Calculated properties

When CsZnNpSe3 (Cmcm) is calculated with r2SCAN+rVV10 shifted to the HSE06 gap, the refractive index n along [100] at λ = 589 nm is 2.84, the b-axis refractive index at 589 nm is 2.31 and the index of refraction for c-polarized light (589 nm) is 2.57. When C15H16O5 (P-1) is calculated with r2SCAN+rVV10 shifted to the HSE06 gap, the refractive index at 25° from [001] at a wavelength of 589 nm is 1.58, the RI at 589 nm (vibration direction 41° from a) is 1.82 and the principal refractive index at 589 nm (27° from b) is 1.93. When NaYTeS (R3m) is calculated with r2SCAN+rVV10 shifted to the HSE06 gap, the index of refraction at 589 nm for light polarized perpendicular to the c-axis is 2.80 and the index of refraction for c-polarized light (589 nm) is 2.52. We ran r2SCAN+rVV10 shifted to the HSE06 gap on Na2ZrI6 (R-3) and found that its index of refraction at 589 nm for light polarized perpendicular to the c-axis is 2.35 and its index of refraction for c-polarized light (589 nm) is 2.41. We ran r2SCAN+rVV10 shifted to the HSE06 gap on C7H14CuN4S2 (P21) and found that its b-axis refractive index at 589 nm is 1.67, its 589 nm index of refraction with vibration direction approximately normal to (100) is 1.80 and its refractive index at 8° from [001] at a wavelength of 589 nm is 1.96. We ran r2SCAN+U shifted to the HSE06 gap on CrTiIrO6 (P42nm) and found that its index of refraction at 589 nm for light polarized perpendicular to the c-axis is 2.42 and its index of refraction for c-polarized light (589 nm) is 2.72. When CuPuSnS3 (P21/m) is calculated with r2SCAN shifted to the HSE06 gap, the n (λ = 589 nm, E nearly ⊥ ab) is 3.00, the RI at 589 nm (vibration direction 6° from a) is 3.45 and the b-axis refractive index at 589 nm is 3.47. We ran r2SCAN shifted to the HSE06 gap on Ta12WO33 (C2) and found that its b-axis refractive index at 589 nm is 2.08, its RI at 589 nm (vibration direction 21° from a) is 2.11 and its refractive index at 55° from [001] at a wavelength of 589 nm is 2.15. We ran r2SCAN+rVV10 shifted to the HSE06 gap on Cs2CoPd2S4 (Fmmm) and found that its refractive index n along [100] at λ = 589 nm is 2.91, its b-axis refractive index at 589 nm is 2.83 and its index of refraction for c-polarized light (589 nm) is 2.62. When RbLiLaBr5 (C2/c) is calculated with r2SCAN+rVV10 shifted to the HSE06 gap, the index of refraction for c-polarized light (589 nm) is 1.73, the n(589 nm) for E ⊥ bc is 1.75 and the b-axis refractive index at 589 nm is 1.76. When Nd2B6O10(OH)4·H2O (C2/c) is calculated with r2SCAN+rVV10 shifted to the HSE06 gap, the b-axis refractive index at 589 nm is 1.66, the refractive index at 39° from [001] at a wavelength of 589 nm is 1.66 and the RI at 589 nm (vibration direction 20° from a) is 1.68. When CaAl2Si3O10·2H2O (Cc) is calculated with r2SCAN shifted to the HSE06 gap, the b-axis refractive index at 589 nm is 1.49, the RI at 589 nm (vibration direction 12° from a) is 1.49 and the refractive index at 32° from [001] at a wavelength of 589 nm is 1.51. In the lab, CaSi3Al2O10(H2O)2 (metascolecite) shows a refractive index of 1.523 (at 589 nm, mean index, partly dehydrated scolecite).